Within r2SCAN+rVV10, Cd4ZnTe5 (I-4) is found to have an E_form of -0.52 eV/atom. Within DFT-r2SCAN, sodium gold hafnium oxide (NaAu₃Hf₂O₆) (C2/m) is found to have an average volume per atom of 14.6 A^3/atom.